Crystal	System	Theory	Remark	Result
amorphous In-Ga-Zn oxide (In:Ga:Zn = 4:1:1)	O atom (bonded to 4 In at 2.08 to 2.21 Å), defect-free, quenched sample 7	r²SCAN with semicore states	such values missed their lab check; a learned potential made the glass	¹⁷O quadrupolar coupling constant C_Q -1.95 MHz
amorphous In-Zn-O with In:Zn = 1:3	O atom (bonded to 2 In and 2 Zn; 3.19 Å from the defect) at an O vacancy (charge +2; the missing O was bonded to 4 Zn; nearest metals Zn at 1.8 Å, Zn at 1.9 Å, Zn at 2.0 Å, Zn at 2.1 Å and Zn at 3.0 Å)	r²SCAN	such values missed their lab check; a learned potential made the glass	¹⁷O quadrupolar coupling constant C_Q 2.05 MHz; quadrupolar asymmetry 0.57
amorphous In-Zn-O with In:Zn = 1:5	O atom (bonded to 4 Zn; 3.17 Å from the defect) at an O vacancy (charge 0; the missing O was bonded to 4 Zn; nearest metals Zn at 1.7 Å, Zn at 1.7 Å, Zn at 1.8 Å, Zn at 2.4 Å and Zn at 3.2 Å)	LAK on r²SCAN geometries	such values missed their lab check; a learned potential made the glass	¹⁷O quadrupolar coupling constant C_Q 2.61 MHz
non-crystalline In–Ga–Zn oxide with [In]:[Ga]:[Zn] = 2:3:1	O atom (bonded to 1 In and 3 Ga; 3.08 Å from the defect) at interstitial H (charge +1; as a hydroxyl; nearest metals Zn at 2.5 Å, In at 2.7 Å, Zn at 2.7 Å, In at 2.8 Å and Ga at 3.1 Å)	LAK on r²SCAN geometries	such values missed their lab check; a learned potential made the glass; includes a lasting rearrangement of the glass	¹⁷O quadrupolar coupling constant C_Q -1.61 MHz
non-crystalline In–Ga–Zn oxide with [In]:[Ga]:[Zn] = 5:1:6	O atom (of a hydroxyl; neighbours In at 2.24 Å (which has 6 O), In at 2.28 Å (6 O), In at 2.34 Å (6 O); H at 0.996 Å; 1.0 Å from the defect) at interstitial H (charge +1; as a hydroxyl; nearest metals Zn at 2.4 Å, In at 2.5 Å, In at 2.6 Å, In at 2.7 Å and In at 3.0 Å)	r²SCAN	such values missed their lab check; a learned potential made the glass; the structure isn't a minimum in HSE06	¹⁷O quadrupolar coupling constant C_Q -4.79 MHz; quadrupolar asymmetry 0.05
non-crystalline In–Ga–Zn oxide with [In]:[Ga]:[Zn] = 1:4:1	O atom (bonded to 1 In, 1 Ga and 2 Zn; 3.13 Å from the defect) at interstitial H (charge -1; as a hydroxyl; nearest metals Ga at 2.4 Å, Ga at 2.6 Å, Zn at 2.7 Å, Ga at 2.8 Å and In at 3.0 Å)	r²SCAN	such values missed their lab check; a learned potential made the glass; it may ionize in a larger cell; metals trap two of the electrons, and in HSE06 such forms are almost never as stable as charge +1	¹⁷O quadrupolar coupling constant C_Q 2.26 MHz; quadrupolar asymmetry 0.71
amorphous Ga-Zn-O with Ga:Zn = 5:1	O atom (bonded to 3 Ga; 3.23 Å from the defect) at an O vacancy (charge +2; the missing O was bonded to 2 Ga and 1 Zn; nearest metals Ga at 1.8 Å, Zn at 2.4 Å, Ga at 2.5 Å, Ga at 3.2 Å and Ga at 3.5 Å)	HSE06 on r²SCAN geometries	such values missed their lab check; a learned potential made the glass	¹⁷O quadrupolar coupling constant C_Q 4.23 MHz
non-crystalline In–Ga–Zn oxide with [In]:[Ga]:[Zn] = 3:2:1	O atom (bonded to 2 In and 1 Ga; 3.37 Å from the defect) at an O vacancy (charge 0; the missing O was bonded to 1 In, 1 Ga and 2 Zn; nearest metals In at 1.7 Å, Zn at 1.9 Å, Zn at 2.2 Å, Ga at 2.6 Å and In at 3.6 Å)	HSE06 on r²SCAN geometries	such values missed their lab check; a learned potential made the glass; includes a lasting rearrangement of the glass	¹⁷O quadrupolar coupling constant C_Q 3.47 MHz
non-crystalline In–Ga–Zn oxide with [In]:[Ga]:[Zn] = 1:3:6	O atom (bonded to 1 Ga and 3 Zn; 3.22 Å from the defect) at an O vacancy with one H 2.9 Å away (charge -1; as H on metal; the missing O was bonded to 1 Ga and 3 Zn; the metals nearest to the vacant site are Zn at 1.7 Å, Ga at 1.7 Å, Zn at 1.7 Å, Zn at 2.6 Å and Zn at 2.9 Å)	LAK on r²SCAN geometries	such values missed their lab check; a learned potential made the glass; metals trap two of the electrons, and in HSE06 such forms are almost never as stable as charge +1	¹⁷O quadrupolar coupling constant C_Q 2.15 MHz
amorphous In-Ga-O with In:Ga = 3:1	O atom (bonded to 2 In and 1 Ga; 2.39 Å from the defect) at interstitial H (charge -1; as H on metal; nearest metals In at 1.8 Å, Ga at 2.1 Å, In at 2.7 Å, In at 2.9 Å and In at 3.3 Å)	HSE06 on r²SCAN geometries	such values missed their lab check; a learned potential made the glass; usually not the lowest form at this charge	¹⁷O quadrupolar coupling constant C_Q 3.92 MHz
non-crystalline In–Ga–Zn oxide with [In]:[Ga]:[Zn] = 5:1:3	O atom (bonded to 2 In and 2 Zn; 3.69 Å from the defect) at an O vacancy (charge 0; the missing O was bonded to 2 In and 2 Zn; nearest metals Zn at 1.6 Å, Zn at 1.7 Å, In at 2.0 Å, In at 2.3 Å and Ga at 3.3 Å)	r²SCAN	such values missed their lab check; a learned potential made the glass; the structure isn't a minimum in HSE06; the sign means little, as η is near 1	¹⁷O quadrupolar coupling constant C_Q -1.16 MHz; quadrupolar asymmetry 0.96
amorphous In-Ga-O with In:Ga = 1:5	O atom (bonded to 1 In and 2 Ga; 2.38 Å from the defect) at an O vacancy holding one H (charge -1; as H on metal; the missing O was bonded to 1 In and 2 Ga; nearest metals Ga at 1.7 Å, In at 1.8 Å, Ga at 2.2 Å, Ga at 3.2 Å and Ga at 3.3 Å)	r²SCAN	such values missed their lab check; a learned potential made the glass; metals trap two of the electrons, and in HSE06 such forms are almost never as stable as charge +1	¹⁷O quadrupolar coupling constant C_Q 5.09 MHz; quadrupolar asymmetry 0.63
amorphous Ga-Zn-O with Ga:Zn = 1:1	O atom (bonded to 2 Ga and 2 Zn; 3.33 Å from the defect) at interstitial H (charge +1; as a hydroxyl; nearest metals Ga at 2.4 Å, Zn at 2.7 Å, Ga at 2.8 Å, Zn at 2.8 Å and Ga at 3.4 Å)	LAK on r²SCAN geometries	such values missed their lab check; a learned potential made the glass	¹⁷O quadrupolar coupling constant C_Q 1.91 MHz
amorphous Ga-Zn-O with Ga:Zn = 1:5	O atom (bonded to 1 Ga and 3 Zn at 1.88 to 2.16 Å), non-defective cell, melt-quench realization 5	r²SCAN with semicore states	such values missed their lab check; a learned potential made the glass	¹⁷O quadrupolar coupling constant C_Q 4.03 MHz
amorphous InGaZnO4 of low density (5.24 g/cm³)	O atom (bonded to 3 In and 1 Zn; 2.56 Å from the defect) at an O vacancy with one H 2.6 Å away (charge -1; as H on metal; the missing O was bonded to 2 In and 2 Zn; the metals nearest to the vacant site are In at 1.6 Å, In at 2.0 Å, Zn at 2.2 Å, Zn at 2.3 Å and Ga at 3.4 Å)	r²SCAN	such values missed their lab check; a learned potential made the glass; metals trap two of the electrons, and in HSE06 such forms are almost never as stable as charge +1	¹⁷O quadrupolar coupling constant C_Q 2.05 MHz; quadrupolar asymmetry 0.81
amorphous In-Ga-Zn oxide (In:Ga:Zn = 1:1:2)	O atom (bonded to 1 Ga and 3 Zn; 3.00 Å from the defect) at an O vacancy holding one H (charge -1; as H on metal; the missing O was bonded to 1 In, 1 Ga and 2 Zn; nearest metals In at 2.0 Å, Zn at 2.0 Å, Zn at 2.1 Å, Ga at 2.2 Å and Zn at 3.4 Å)	LAK on r²SCAN geometries	such values missed their lab check; a learned potential made the glass; metals trap two of the electrons, and in HSE06 such forms are almost never as stable as charge +1	¹⁷O quadrupolar coupling constant C_Q 3.27 MHz